First-principles data

(130)-oriented orthorhombic Hg2MgTe3 surface (Imm2, #44) by r2SCAN+rVV10 → surface energy σ 0.32 J/m^2
tetragonal InScS3 (I41/amd, #141) by r2SCAN → theoretical density 3.63 g/cc, energy relative to competing phases 29 meV per atom, cohesive energy Ec 4.51 eV per atom